With PBEsol on r²SCAN geometries, we obtain for copper diffusion by exchange with a vacancy in molybdenum disilicide (MoSi2) (I4/mmm) (on Si's site, paired with a vacancy of Si) (remark: not checked against measurements; a lower, disordered structure isn't counted; activation energies built on it missed their lab check) an Em in the (001) plane of 0.37 eV, an upper bound on the migration barrier for three-dimensional diffusion of 1.81 eV and a maximum saddle-point energy of the dopant-moving jumps, with the lowest dopant–vacancy pair as zero of 0.37 eV.
Calculations on V_Si at the Rh/Si-terminated B20 RhSi(100) surface (ideal cut, lowest-energy termination) with GGA-PBEsol (remark: the same calculation in r2SCAN missed its lab check on pure metals' adatoms) yield a migration barrier Em along the faster of two orthogonal in-plane axes of 1.28 eV, an activation energy of diffusion, formation plus migration (along the faster of two perpendicular surface axes, stoichiometric crystal at 300 °C) of 2.15 eV, a migration energy barrier ΔEm for the slower of two perpendicular axes in the surface plane of 1.88 eV and an activation energy of diffusion, formation plus migration (along the slower of two perpendicular surface axes, stoichiometric crystal at 300 °C) of 2.75 eV.
Calculations on diffusion of interstitial carbon in o-hafnia (Pca21) (path: the lowest for long-range travel along one line, charge +4) with HSE (remark: not checked against measurements) yield an E_mig of 0.88 eV.
With GGA-PBEsol, we obtain for diffusion of interstitial bromine in α-aluminum oxide (R-3c) (path: the lowest for long-range travel, charge +1) (remark: not checked against measurements) an E_mig of 1.16 eV.